Simulation summary

Q: What does r2SCAN give for Sr8AuN4 (R-3m)?
A: The length of lattice vector a is 7.718 Å and the lattice constant c is 21.64 Å.

Task: estimate the r2SCAN+rVV10 result for a (1 0 0)-oriented ZrCo₄Ge₆ surface (I-42m) (9.2 Å film).
Answer: DOS within ~0.2 eV of E_F 0.581 states/eV per atom